Calculations on CaCrPa$_2$O$_8$ [No. 65] with r2SCAN yield a modulus of the Cr atomic spin moment with SO coupling of 1.70 Bohr magnetons. With r²SCAN+U, we obtain for Sr2AcCoO5 [I4/mcm] a modulus of the Co atomic spin moment with SO coupling of 2.75 Bohr magnetons. Calculations on AuSe6Br2 [P-1] with r²SCAN+rVV10 yield a modulus of the Au atomic spin moment with SO coupling of 0.28 Bohr magnetons. Calculations on TiTaPt2 [Cmmm] with r2SCAN yield a modulus of the Ti atomic spin moment with SO coupling of 0.61 Bohr magnetons. Calculations on quadruple perovskite YbCu$_3$Mn$_4$O$_{12}$ with r²SCAN+U yield a modulus of the Yb atomic spin moment with SO coupling of 0.69 Bohr magnetons, a modulus of the Cu atomic spin moment with SO coupling of 0.64 Bohr magnetons, a modulus of the Mn atomic spin moment with SO coupling of 2.83 Bohr magnetons and a total spin mag. moment incl. SO coupling of 9.10 μB per formula unit. With r²SCAN+rVV10, we obtain for ScPuBr$_4$ [No. 2] a modulus of the Sc atomic spin moment with SO coupling of 0.61 Bohr magnetons and a modulus of the Pu atomic spin moment with SO coupling of 5.11 Bohr magnetons. Calculations on Cs$_3$MnI$_5$ [No. 140] with r²SCAN+U+rVV10 yield a modulus of the Mn atomic spin moment with SO coupling of 4.49 Bohr magnetons and a total spin mag. moment incl. SO coupling of 5.00 μB per formula unit. With r²SCAN+rVV10, we obtain for CaPaUS$_6$ [No. 163] a modulus of the U atomic spin moment with SO coupling of 1.06 Bohr magnetons and a total spin mag. moment incl. SO coupling of 0.92 μB per formula unit. Calculations on Cs$_2$TlNpCl$_6$ [No. 59] with r²SCAN+U yield a modulus of the Np atomic spin moment with SO coupling of 3.56 Bohr magnetons and a total spin mag. moment incl. SO coupling of 3.88 μB per formula unit. Calculations on MgNiSnO(PO$_4$)$_2$ [No. 62] with r²SCAN+U yield a modulus of the Ni atomic spin moment with SO coupling of 1.73 Bohr magnetons and a total spin mag. moment incl. SO coupling of 2.00 μB per formula unit. Calculations on the barium protactinium plutonium nitride Ba₃Pa₂PuN₆ [C2/m, monoclinic] with r2SCAN yield a modulus of the Pu atomic spin moment with SO coupling of 3.90 Bohr magnetons. Calculations on Hf$_3$Ti$_2$Zn [No. 65] with r2SCAN yield a modulus of the Ti atomic spin moment with SO coupling of 1.04 Bohr magnetons. Calculations on Ce$_2$NpN$_2$Se$_2$ [No. 12] with r2SCAN yield a modulus of the Ce atomic spin moment with SO coupling of 0.90 Bohr magnetons, a modulus of the Np atomic spin moment with SO coupling of 2.33 Bohr magnetons and a total spin mag. moment incl. SO coupling of 4.85 μB per formula unit. With r²SCAN+U, we obtain for Pu$_2$Cl$_3$F$_2$ [No. 12] a modulus of the Pu atomic spin moment with SO coupling of 4.65 Bohr magnetons and a total spin mag. moment incl. SO coupling of 10.72 μB per formula unit. Calculations on NiCrTe$_3$ [No. 148] with r2SCAN yield a modulus of the Ni atomic spin moment with SO coupling of 0.84 Bohr magnetons, a modulus of the Cr atomic spin moment with SO coupling of 3.29 Bohr magnetons and a total spin mag. moment incl. SO coupling of 4.09 μB per formula unit. With r2SCAN, we obtain for HfCo$_4$Zn$_8$ [No. 139] a modulus of the Co atomic spin moment with SO coupling of 1.53 Bohr magnetons and a total spin mag. moment incl. SO coupling of 5.83 μB per formula unit. Calculations on Cs$_2$PdAuO$_4$ [No. 38] with r2SCAN yield a modulus of the Pd atomic spin moment with SO coupling of 0.32 Bohr magnetons and a total spin mag. moment incl. SO coupling of 0.99 μB per formula unit. With r²SCAN+rVV10, we obtain for AgTeS$_2$O$_8$ [No. 12] a modulus of the Te atomic spin moment with SO coupling of 0.24 Bohr magnetons. With r2SCAN, we obtain for Mn$_2$Co$_2$Ir$_2$GaSi [No. 115] a modulus of the Co atomic spin moment with SO coupling of 1.35 Bohr magnetons and a total spin mag. moment incl. SO coupling of 9.14 μB per formula unit. With r²SCAN+U, we obtain for PbCo(SO4)2 [C2/m] a modulus of the Co atomic spin moment with SO coupling of 2.63 Bohr magnetons. With r²SCAN+rVV10, we obtain for AuNpI$_6$ [No. 12] a modulus of the Au atomic spin moment with SO coupling of 0.25 Bohr magnetons, a modulus of the Np atomic spin moment with SO coupling of 2.98 Bohr magnetons and a total spin mag. moment incl. SO coupling of 2.03 μB per formula unit. Calculations on CuCrHfSe$_4$ [No. 74] with r2SCAN yield a modulus of the Cr atomic spin moment with SO coupling of 2.95 Bohr magnetons. With r²SCAN+U, we obtain for KSrUBr$_6$ [No. 163] a modulus of the U atomic spin moment with SO coupling of 2.68 Bohr magnetons and a total spin mag. moment incl. SO coupling of 2.90 μB per formula unit. With r²SCAN+U, we obtain for FeTe$_3$O$_7$Br [No. 14] a modulus of the Fe atomic spin moment with SO coupling of 3.83 Bohr magnetons.